Crystal; Space group; System; Theory; Result; observed
zincblende indium phosphide; F-43m, #216; +0.75% uniaxial deformation along [110]; RPBE; hole mass (harmonic mean over directions) 0.122 m_e; unstrained InP (F-43m): hole mass = 0.64 m_e (density-of-states)
AlPtTa6; P-4m2, #115; -; PET-OMat-S (machine-learned potential); volume 18 Å³/atom; -
BiSb5Se3Te6; -; sheet, +1.5% uniaxial strain along a shortest lattice vector; PBEsol; ionization energy 5.0 eV; -
VNbO4; I-4m2; +1% biaxial strain in the (001) plane, other dimensions held; PBEsol; "density of states within about 0.2 eV of the Fermi level 0.614 states/eV per atom; spin polarisation near the Fermi level 90.52 %; largest spin moment on one atom 1.663 μB; energy relative to the unstrained cell 3.406 meV/atom; mean in-plane stress, positive in tension 4.832 GPa"; -